Calculated properties

According to ωB97M-V//ωB97X-D3(BJ), the gas-phase dissociative ionization e⁻ + Ta(NtBu)(NEt2)3 → Ta(NEt2)3⁺ + NtBu + 2 e⁻ (remark: not checked against measurements) has a 0 K thermochemical threshold energy of 10.92 eV. According to PBE0-D3(BJ)/SMD//B3LYP-D4, the aqueous cleavage of the Si-Si bond of Si(SiH3)2(OH)-SiH3 (a cluster model of silicon) by water (1 further explicit water, in pure water, direct path with no adduct) (remark: this method missed its lab check) has a reactant-complex free energy at 25 °C, referenced to the free reactants of 8.2 kJ/mol, a Gibbs energy of the transition state relative to the separated reactants (Si-O forms, Si-Si breaks and H transfer, 25 °C) of 129.6 kJ/mol and a ΔGPC relative to isolated reactants (T = 25 °C) of -50.7 kJ/mol. According to LC-ωPBE-D3(BJ)/SMD//B3LYP-D4, Si-Ge bond oxidation in an aqueous medium with ClO⁻ as the oxidant (SiGe represented by a SiH2(GeH3)-GeH3 cluster) (3 further explicit waters, etchant at 1 mol/L, multistep oxidation) (remark: this method missed its lab check; ωB97M-V's barriers for Ge and SiGe are far above those from measured etch rates) has a largest free energy barrier at 25 °C measured from the reactants or any preceding minimum of 85.2 kJ/mol and a per-bond log10 TST rate (rate in s⁻¹) for 1 M etchant at T = 25 °C of -2.1. At the B2GP-PLYP-D3(BJ)//ωB97X-D3(BJ) level, the gas-phase dissociative electron attachment e⁻ + SbH2(SMe) → SbH(SMe)⁻ + H (remark: not checked against measurements) shows a 0 K thermochemical threshold energy of 1.13 eV. At the r2SCAN+rVV10 level, the reaction MoOCl4 → MoOCl3* + Cl* on amorphous Al2O3 with 7.2 OH per 100 Å² of surface (1.11 nm² cell) (remark: one patch of a glass that a learned potential made; the slab has a lower form) shows a bond distance of the new Mo-O bond in the final state of 2.12 Å and a bond distance of the new Cl-Al bond in the final state of 2.19 Å. At the scalar-relativistic r2SCAN level, the Cl–Te pair (neutral atoms, isolated) (lowest electronic state found, classical scattering by the repulsive part of the potential, by centre-of-mass energy) (remark: not checked against measurements) shows a MTCS at 100 eV of 4.60 Å², a MTCS at 300 eV of 2.73 Å², a MTCS at 1000 eV of 1.38 Å² and a MTCS at 3000 eV of 0.667 Å². At the HSE06-D3//r2SCAN+rVV10 level, H2O/Ge(111)-(2×2) adatom/rest-atom reconstruction (bare) (coverage 0.60 per nm², intact) (remark: the same calculation in r2SCAN+rVV10 missed its lab check) shows an adsorption energy (negative if bound) of -0.28 eV. According to transition-state theory on rev-vdW-DF2//r2SCAN+rVV10 (no better than guessing on published processes), the initial uptake of tetrakis(dimethylamido)hafnium after the inhibitor aniline (100 Pa; a layer with a one-molecule gap in each cell wherever it stays) on bare W(110) versus 4H-SiC(0001), with one OH on each top Si atom (precursor at 10 Pa) (remark: this method missed its lab check on sticking probabilities; first steps on ideal surfaces, not a film's selectivity; this approach missed its lab check on selectivity; uptake on W(110) may be too high; uptake on hydroxylated SiC may be too high) has a log10(rate on W(110) / rate on hydroxylated SiC) at 150 °C of 1.1, a log10(rate on W(110) / rate on hydroxylated SiC) at 250 °C of 3.1 and a log10(rate on W(110) / rate on hydroxylated SiC) at 350 °C of 4.4. At the ωB97M-V/C-PCM//B3LYP-D4 level, the aqueous oxidation of the Si-C bond of SiF3-CH3 (a cluster model of a low-k organosilicate) by HO2⁻ (3 further explicit waters, etchant at 1 mol/L, multistep oxidation) (remark: this method missed its lab check; no saddle was found, so a constrained structure stands in for it; in ωB97M-V/SMD it lies below a neighboring minimum, so is no barrier from that side; a structure keeps a stray imaginary mode) shows a G_rel of the 1st TS (forming Si–O bond, 25 °C, zero at separated reactants) of 25.1 kJ/mol. At the PW6B95-D3(BJ)//ωB97X-D3(BJ) level, the protonolysis reaction Zn(C2H5)2(g) + CH3OH(g) → Zn(C2H5)(CH3O)(g) + C2H6(g) (remark: the same calculation in ωB97M-V missed its lab check on activation energies) shows an activation enthalpy ΔH‡ at 298 K for the singlet pathway from isolated reactants of 62.5 kJ/mol. According to ωB97X-D3(BJ), gaseous Si(NHMe)⁺ (singlet, cation of: (methylamido)silicon) has a Hirshfeld charge on Si of 0.78 e and a Hirshfeld charge on the methylamido ligand of 0.22 e. According to harmonic transition-state theory on optB88-vdW//rev-vdW-DF2, the reaction HF* → F* + H* on N/Ti-terminated TiN(100) (remark: the same calculation in rev-vdW-DF2 missed its lab check on barriers; no saddle, as the path falls straight to the products; a reactant or product has no intact minimum) has a 300 °C reverse rate constant per site at unit coverages, log10(k/s⁻¹) of 3.8. According to DFT (r2SCAN), the N_O defect in amorphous In2O3 (at an O site originally bonded to In at 2.09 Å, In at 2.10 Å, In at 2.17 Å) (remark: a learned potential made the glass; not checked against measurements, and a related check on crystals missed; the RPA puts such levels lower in energy; one site in one model; in a larger cell the conduction band may take its electrons) has an E_CBM - E(-/+) of 0.23 eV. At the scalar-relativistic r2SCAN level, the Cr–Br pair (neutral atoms, isolated) (lowest electronic state found, relative to the separate atoms) (remark: not checked against measurements) shows a pair interaction energy at an interatomic distance of 2 Å of -2.493 eV. At the ωB97M-V//ωB97X-D3(BJ) level, the gas-phase dissociative ionization e⁻ + Ru(CO)4(PMe3) → Ru(CO)4 + PMe3⁺ + 2 e⁻ (remark: not checked against measurements) shows a 0 K thermochemical threshold energy of 9.67 eV. At the RPBE//r2SCAN+rVV10 level, the etch step *GaCl2 + *N + HF(g) + HF(g) → *GaCl2-F + *N-H + HF(g) (HF splitting its H-F bond over GaCl2 and N, with a second HF as the proton's relay) on GaN(0001), with three Cl for every four top Ga atoms (1.05 nm² cell) (remark: not checked against measurements; a higher saddle may lie on the way; other bonds change too; the polar slab has an unscreened field; the saddle covers only a later part of the step) shows an activation energy from the adsorbed state of 1.96 eV, an ETS relative to the separated reactants of 2.25 eV and an overall energy barrier, desorption included (largest energy rise from any state to any later state) of 2.25 eV. According to hybrid DFT (HSE06), technetium at the silicon position in alpha-quartz silicon(IV) oxide (P3_221) (charge +2, spin 1/2, about C2 symmetry, nucleus: Si with 4 O at 1.58 to 1.73 Å, 3.26 Å from the atom with the most spin, mean of 2 alike) (remark: the isotropic part lacks core polarization) has a ²⁹Si Fermi contact term of -9.57 MHz and a ²⁹Si anisotropic hyperfine parameter b (with A∥ = a + 2b) of -1.43 MHz. At the B2GP-PLYP-D3(BJ)//ωB97X-D3(BJ) level, gaseous OsO3 (name: osmium trioxide) shows a first vertical ionization energy of 11.42 eV. According to PBEsol on rescaled r2SCAN geometries, a free-standing 0.58 nm diameter [100] nanowire of RuAl (Pm-3m) (6 atoms per repeat, as Al3Ru3) (remark: this method missed its lab check on elements' work functions) has a workfunction ϕ of 4.23 eV. At the r2SCAN+rVV10 level, the reaction Ru(tmm)(CO)3 → Ru(tmm)(CO)2* + CO* (Ru(tmm)(CO)3 = tricarbonyl(trimethylenemethane)ruthenium) at a full inhibitor layer of ethanol (bound by EtOH → C2H5O* + ½ H2; 5.4 per nm²), less one molecule per cell, on Co (0001), bare (1.47 nm² cell) (remark: not checked against measurements; the reference layer relaxed to a lower form) shows an energy change of reaction from isolated reactants to adsorbed products of -0.42 eV. At the optB88-vdW//rev-vdW-DF2 level, Br atom transfer from adsorbed NbBr2 to the Si-terminated NbSi2(10-12) surface, leaving NbBr* (remark: the same calculation in rev-vdW-DF2 missed its lab check; the surface itself rearranges) shows an activation energy from the adsorbed reactant of 0.38 eV. According to RPBE//rev-vdW-DF2, the reaction RuOF4(g) + 3 H2(g) → Ru(s) + H2O(g) + 4 HF(g) (remark: this method missed its lab check, putting depositions too far uphill) has a ΔEel for the reaction of -4.59 eV, a free energy change of the reaction at 200 °C, 1 bar of each gas of -5.01 eV, a free energy change of the reaction at 300 °C, 1 bar of each gas of -5.18 eV and a free energy change of the reaction at 400 °C, 1 bar of each gas of -5.35 eV. According to DD-PBE0, interstitial O in amorphous In-Zn oxide (In:Zn = 2:1) (at a site where it rests at charge 0 as a peroxide ion, with O bonded to In at 2.20 Å, In at 2.26 Å, and O bonded to In at 2.18 Å, In at 2.26 Å, In at 2.31 Å, Fermi level at the conduction band minimum, against ½O2) (remark: a learned potential made the glass; not checked against measurements, and a related check on crystals missed; a single hole may be bound too weakly; one site in one model) has a defect formation energy, q = -1 of 0.34 eV. According to ωB97M-V//ωB97X-D3(BJ), the gas-phase dissociative ionization e⁻ + Ge(OH) → Ge + OH⁺ + 2 e⁻ (remark: not checked against measurements; an atom's spin-orbit lowering may be too small) has a 0 K thermochemical threshold energy of 17.18 eV. According to LAK on r2SCAN geometries, GaAs (F-43m) at 6.25% Ge occupancy of the Ga site (1.4×10²¹ Ge atoms per cm³) (periodic array of neutral dopants, at the undoped r2SCAN lattice, no spin-orbit coupling) (remark: not checked against measurements) has a host-core-aligned shift of the valence band maximum (VBM) with doping of -0.064 eV, a band-unfolding weight of the VBM state of 99 %, a proportion of the VBM wavefunction residing on Ge of 1.2 %, a doping-induced conduction band edge shift (aligned at the host cores) of -0.299 eV, an unfolded spectral weight of the conduction band minimum of 82 % and a CBM weight on Ge of 10 %. At the r2SCAN+rVV10 level, the etch step HF(g) → F (on 1 In) + H (on 1 As) (HF splitting its H-F bond, starting over In and As) on bare In0.5Ga0.5As(110) (1.46 nm² cell) (remark: not checked against measurements; the alloy is an ordered stand-in) shows an adsorption energy of the pre-reaction complex (negative if exothermic) of -0.63 eV, a ΔE (separated reactants → product) of -0.54 eV and an energy of the same dissociation (from the separated reactants to its lowest product found, which may be bonded otherwise than in the equation) of -0.67 eV. According to DFT-PBEsol, YNiGe3 (Cmmm) (r2SCAN structure, axes a < c < b) has a specific Sharvin conductance, (111) plane of 0.410 ×10¹⁵ S/m². According to DFT (r2SCAN), interstitial C near the interface of SiO2 with the polar 4H-SiC faces, (0001) and (000-1) (1.0 Å into the amorphous SiO2 from interface 1, the Si face, (0001), of 4H-SiC against SiO2, bonded to 1 H + 1 O + 1 Si at charge +2, bonded to 1 O + 3 Si at charge -2) (remark: one site in one model; one charge is only metastable; includes a wider rearrangement of the stack; the defect moves or rebonds away from this site; the same calculation in HSE06 missed its lab check) has a thermodynamic transition level ε(0/-1) relative to the 4H-SiC valence band maximum of 3.69 eV. According to ωB97X-D3(BJ), gaseous AlH2Ph⁻ (doublet, anion of: dihydrido(phenyl)aluminium) has a Hirshfeld charge on Al of -0.05 e, a Hirshfeld partial charge of each terminal H ligand at the Al center of -0.23 e, a Hirshfeld charge on the phenyl ligand of -0.48 e, a Hirshfeld spin on Al of 0.78, a Hirshfeld spin population per terminal H on the central Al of 0.04 and a Hirshfeld spin population on the phenyl ligand of 0.14. According to optB88-vdW//rev-vdW-DF2, Me-amd* + SiH2* formation from SiH2N(C(CH3)(NCH3))(CH3)* on a (111)-oriented Cu surface (Me-amd: N,N'-dimethylacetamidinate) (remark: the same calculation in rev-vdW-DF2 missed its lab check) has an activation energy from the adsorbed reactant of 0.82 eV. At the RPBE-D3//r2SCAN+rVV10 level, CF2 on an AlN(0001) slab with NH2 on three out of four top Al atoms and NH3 on the others (coverage 1.00 per nm², reacted: CHF2 (with H from the surface, on N)) (remark: not checked against measurements; the slab has an unscreened polarization field; other products may be lower) shows an E_ads for reactive adsorption from the gas phase (negative if exothermic) of -2.55 eV. At the rev-vdW-DF2 level, the band of the O-H stretch of hydrogen-bonded OH bonded to two Hf (one mode per cell) at the reacting site after the step O-H* + HfCl4 → O-HfCl3* + HCl on hydroxyl-terminated monoclinic HfO2(-111) with 2.3 terminal and 2.3 bridged OH per nm² (1.3 nm² cell) (remark: such values missed their lab check in r2SCAN+rVV10; the product may have lower forms) shows a harm. freq. of 2891 cm^-1.